First-principles data

Task: estimate the r2SCAN meta-GGA result for a neutral vanadium vacancy defect (site 1 of 2) in V4Mo5 (C2/m, monoclinic) (periodic cell with 36 atoms) (remark: doubtful: the result may have an error that comes from the set-up or the analysis).
Answer: mean outward relaxation of the nearest neighbours around the defect -0.018 Å